Q: What does HSE06 give for LiGeSeS [P21/c, No. 14]?
A: The computed least direct gap is 2.73 eV and the computed band gap with spin-orbit coupling is 2.57 eV.